DFT results

alpha-boron oxide by DFT (r2SCAN) (remark: with a line 97% as strong at 722 cm⁻¹) -> position of the strongest Raman peak above 50 cm⁻¹ 218 1/cm